| formula | space group | case | theory | magnetic moment [μB/atom] |
|---|---|---|---|---|
| manganous oxide | R3m, no. 160 | in the CoO lattice | TM | 0.00 |